DFT results

r²SCAN predicts that orthorhombic InAu2Ag2La (space group Imm2) (remark: doubtful: the cell and its end members may not have kept one structure) has a formation energy referenced to the F-43m phases of LaAg4In and LaAu4In of -32.91 meV atom⁻¹.